formula; space group; system; functional; remark; result
solid Al2(C6H14NO)2(Me)4 (C6H14NO has SMILES CC(C)N([O-])C(C)C); -; molecular crystal, space group P-1, Z = 1 in the primitive cell; rev-vdW-DF2; -; "mean Al-O bond length 1.885 Å; mean Al-C bond length 1.972 Å; shortest intermolecular H-H contact 2.22 Å; shortest intermolecular C-H contact 2.92 Å; shortest intermolecular C-C contact 3.49 Å"
Si self-diffusion in bulk diamond-cubic Si; -; charge 0; GGA-PBEsol; "not checked against measurements; not relaxed in its magnetic state"; activation energy including any defect formation 3.58 eV
iridium; #225; (110) surface, slab thickness 16.3 Å, relaxed 1×1 surface cell, interlayer spacing at the cut 1.36 Å, Ir at a depth of 1.17 Å from the outermost atom; r²SCAN; r2SCAN probably overstates the clean faces' magnetism; "outward displacement from the bulk site 0.05 Å; lateral displacement from the bulk site 0.00 Å; Bader charge 0.02 e; shortest Ir-Ir distance 2.628 Å"
a-SiO2 on (-201)-oriented β-Ga2O3; -; "O atom (bonded to 3 Ga at 1.89 to 1.93 Å; 3.0 Å from the defect's centre; 1.4 Å into the β-Ga2O3 from the interface) at interstitial H (charge -1; 1.1 Å into the β-Ga2O3 from the interface) in a stack"; PBEsol ΔSCF on HSE06 geometries; "atoms' shifts narrowly missed their lab check; one small model of the interface; includes a wider rearrangement of the stack; a lower structure may be missing"; "core-level O 1s binding-energy shift (relative to the same atom without the defect) -0.20 eV; initial-state part of the O 1s shift (relative to the same atom without the defect) -0.10 eV; final-state (screening) part of the O 1s shift (relative to the same atom without the defect) -0.10 eV"